Computed values

According to HISS, orthorhombic Ga6Pd2Ni2Ca in #38 has an electronic density of states near the Fermi level (within about 0.4 eV) of 0.279 states/eV per atom and an E_mix (ref. CaPd4Ga6 and CaNi4Ga6, both P-6m2) of -8.746 meV/atom.